First-principles data

With SevenNet-0 (machine-learned potential), we obtain for neutral O at an interstitial site in ordered Zr0.5Ti0.5C (No. 166) (28-atom cell, chemical potentials of the pure elements) a formation energy E_f of -0.12 eV.
With PET-OMat-S (machine-learned potential), we obtain for a neutral Bi-site vacancy in half-Heusler MgCuBi (24-atom cell, chemical potentials of the pure elements) a formation energy E_f of 2.04 eV.